First-principles data

| Formula | Symmetry | measured | Functional | Remark | Magnetic moment [μB per atom] |
|---|---|---|---|---|---|
| B2O3 | P-6 | - | r²SCANh | - | 0.00 |
| EuZnIn12Se7S7 | R3 | - | r²SCAN+rVV10 | the magnetic order is undecided | 0.25 |
| Sc3Zr6GaGe7Te | Pmmn | - | r²SCAN+rVV10 | - | 0.00 |
| CrB-type PrNi | - | saturation moment per atom = 1.13 μB (bulk magnetization) | r2SCAN | 4f moments left out | 0.00 |
| CaLaGaHfO6 | Pc | - | r2SCAN | - | 0.00 |
| ordered AgAlTe1.5S0.5 | C2 | - | r²SCAN+rVV10 | - | 0.00 |
| KSc4Zr3N8 | R-3m | - | r2SCAN | - | 0.00 |
| ordered Hg0.25Zn3.75Ga0.5Al0.5S4Cl3 | P-4 | - | r²SCAN+rVV10 | - | 0.00 |
| As2S9 | P321 | - | r²SCAN+rVV10 | - | 0.00 |
| VO2F | Cmcm | - | r²SCAN+rVV10 | - | 0.00 |
| PbHf2SnSe2S4 | P21/c | - | r²SCAN+rVV10 | - | 0.00 |
| LiThTl2 | Fm-3m | - | BEEF-vdW | - | 0.00 |